Within DFT-r2SCAN, Sr2HfTiO6 [Amm2] (+0.75% biaxial strain in the (001) plane) is found to have a lattice parameter a of 8.020 Å, a lattice constant b of 5.755 Å, a unit cell dimension c of 5.711 Å, a D_calc of 6.270 g/cc, an average nearest-neighbor distance of 2.095 Å and a shortest O nearest-neighbour distance of 1.878 Å.
Within DFT-PBE, tungsten (W) (-4.5% biaxial strain in (001), no Poisson relaxation) is found to have an average nearest-neighbor distance of 2.673 Å, a shortest W nearest-neighbour distance of 2.673 Å and a longest W bond length in the first coordination shell of 2.673 Å.
ZrSnSe4 [Cmmm, #65] was studied in rev-vdW-DF2, where its DOS within ~0.2 eV of E_F equals 0.282 states/eV per atom.
ordered BaZr0.5Hf0.5O3 [Fm-3m, #225] was studied in DFT (LDA), where its computed smallest direct gap equals 3.254 eV.